Formula & Symmetry & Case & Theory & VBM depth below vacuum [eV] \\
\hline
4H-SiC & P63mc & (10-10) surface, 5.4 Å film, hydrogen-capped & HSEsol & 5.71 \\